RPBE run on Ru substituting for Al at the Σ5 (310)[001] symmetric tilt grain boundary in CsCl-type NiAl, one solute atom per 0.78 nm² (remark: not checked against measurements) finished: ΔE_seg for the lowest-energy segregation site, bulk NiAl substitutional reference (negative = attractive) = -0.57 eV